Calculated properties

Crystal, Space group, Theory, Result
rhombohedral Co4PtGa5(0001) surface, No. 166, r²SCAN, surface energy 1.6 J/m2
orthorhombic LiCu2Sn, No. 59, "the Boltzmann equation for a metal (on r2SCAN's electron-phonon coupling, with PBEsol's spin-orbit correction)", "mean free path of electrons at 300 K in r2SCAN, with any correction for spin-orbit coupling 11.6 nm; phonon-limited resistivity at 300 K 10.59 μΩ cm; resistivity at 300 K of a square wire 8 nm wide in r2SCAN, with any correction for spin-orbit coupling 20.3 μΩ cm; Drude lifetime of the electrons at 300 K in r2SCAN, with any correction for spin-orbit coupling 10.3 fs; ratio of the highest to the lowest resistivity by direction in r2SCAN, with any correction for spin-orbit coupling 1.49; phonon-limited resistivity at 300 K along the best direction in r2SCAN, with any correction for spin-orbit coupling 8.48 μΩ cm"
tetragonal Mg5Hg2Ga(101) surface, No. 140, r²SCAN, surface energy 0.7 J/m2
triclinic RbKB24N24(N3)2, No. 1, HSE06, calculated band gap with spin-orbit coupling 4.70 eV
tetragonal PbLa2Se4, No. 122, HSEsol, formation energy -1.8 eV/atom
tetragonal LuMgHf2N4, No. 119, r²SCAN, least plasma energy over polarisations 4.18 eV; ratio of the second-greatest to the greatest of the three principal plasma energies 1; share of sunlight that a flat surface absorbs 50 %; transmittance of daylight through a film 10 nm thick 91 %; plasmonic quality −ε1/ε2 at 633 nm 0.00; reflectance at 633 nm 13 %
monoclinic Hg2In4O2SeS4Cl2, No. 6, r2SCAN+rVV10, magnetic moment 0.0 μB/atom
Ag3VS4, P-43m, r2SCAN+rVV10, shear modulus 9 GPa; Young's modulus 24 GPa